* zinc-blende ZnTe: r2SCAN temperature coefficient of the band gap at room temperature -0.46 meV/K, zero-point renormalisation (ZPR) of Eg -57 meV, vibrational correction to the energy gap at room temperature including zero-point motion -162 meV, band gap shift ΔEg at room temperature relative to 0 K -105 meV, mean optical dielectric constant 7.80; vs expt.: electronic permittivity = 7.28 (300 K)
* Ni2GaS3 [Cc]: r2SCAN volume 17.7 Å3/atom
* BiClO2Sr [Cmcm], at 300 K: r2SCAN median MFP of heat-carrying phonons 12 nm, κ-weighted median phonon speed 2.1 km/s, median relaxation time of heat-carrying phonons 6.6 ps
* O8SrV2Zr [P-3m1], n-type conduction: HSE06+SOC absolute Seebeck coefficient S(T = 900 K) at doping level N = 1e+18 cm⁻³ -747 μV K⁻¹, absolute Seebeck coefficient S(T = 900 K) at doping level N = 1e+19 cm⁻³ -549 μV K⁻¹, absolute Seebeck coefficient S(T = 900 K) at doping level N = 1e+20 cm⁻³ -352 μV K⁻¹, absolute Seebeck coefficient S(T = 900 K) at doping level N = 1e+21 cm⁻³ -168 μV K⁻¹